Calculated properties

Compound  Symmetry  Theory  Remark  Result
ordered In0.75Ga0.25N  Cm  PBE  without LO-TO splitting  highest optical phonon frequency at Γ 581 cm⁻¹
NaPt2S3 (sodium platinum sulfide)  R-3m  MACE-MPA-0 (machine-learned potential)  -  elastic modulus C44 4.52 GPa; Voigt-Reuss-Hill Poisson ratio ν_VRH 0.358